DFT results

compound & symmetry & method & result \\
\hline
cubic YOF & #216 & PBEsol ΔSCF & Stokes shift of Ce(III) luminescence 0.14 eV \\
PbFCl-type SrBrF & - & PBEsol ΔSCF & Stokes shift of Ce(III) luminescence 0.50 eV; energy depth of the 5d state of trivalent cerium below the conduction-band edge 1.45 eV \\
SrB2S4 & #148 & PBEsol ΔSCF & Stokes shift of Ce(III) luminescence 0.32 eV \\
Ca2P2Se6 & P21/c & PBEsol ΔSCF & Stokes shift of Ce(III) luminescence 0.45 eV \\